DFT results

According to DFT (r2SCAN), La4Au3O4Cl [Amm2, orthorhombic] has a mh* along c of 0.84 m0, a hole effective mass along b of 1.6 m0 and a hole mass along the a-axis of 4.0 m0.